Computed values

Q: What does r2SCAN on HSE06 geometries give for the nitrogen vacancy (V_N) in cubic BN (charge 0, spin 1/2, about D2d symmetry, nucleus: B with 4 N at 1.56 Å, 2.48 Å from the atom with the most spin, mean of 4 alike) (remark: in a test radical the isotropic part was over 25% off the all-electron value)?
A: The isotropic ¹¹B hyperfine coupling constant is 8.38 MHz and the A_dip(¹¹B) (A∥ = A_iso + 2A_dip) is 0.87 MHz.